Calculated properties

rSCAN gives orthorhombic GaAl3PSbAs2 (Amm2, No. 38) (remark: doubtful: it includes the strain energy of another functional's geometry) a mixing energy relative to GaAl3PSb3 and GaAl3PAs3 in the Amm2 structure of 19.16 meV atom⁻¹.